Simulation summary

Formula	Space group	System	Theory	Remark	Result
orthorhombic NiSbTe	Pmn21, #31	-	r²SCAN+SOC	-	electronic density of states near the Fermi level (within about 0.2 eV) 0.557 states/eV per atom
cubic CuGaC4N4	P-43m, #215	uniaxial strain ε = -0.75% along [111]	r2SCAN	without LO-TO splitting	highest phonon wavenumber at q = 0 (without LO–TO splitting) 2285 1/cm
triclinic Hf3Se3S2Te	P1, #1	-	r²SCAN+D3(BJ)	-	ΔH_f -1.56 eV atom⁻¹
tetragonal Sr2GeO4 (strontium orthogermanate)	I4/mmm, #139	-	PBEsol	-	maximum phonon frequency at Γ (simulation cell) 742.9 1/cm